Calculations on the N–vacancy complex (N_P–V_Ga) in GaP (charge -2, spin 1/2, about C1 symmetry, nucleus: P with 4 Ga at 2.36 to 2.38 Å, 3.94 Å from the atom with the most spin) with HSE06 (remark: the isotropic part lacks core polarization) yield an isotropic component of the phosphorus-31 hyperfine tensor of 21.2 MHz and a dipolar ³¹P hyperfine coupling T (A∥ = A_iso + 2T) of 10.8 MHz.